Simulation summary

Crystal; Symmetry; Theory; Heat of formation [eV per atom]
ZrPd2Ag; I4/mmm, #139; r2SCAN+SOC; -0.58